Calculated properties

In2ZnPd3 (#123) was studied in GGA-PBEsol, where its volume equals 16.0 Å³ per atom.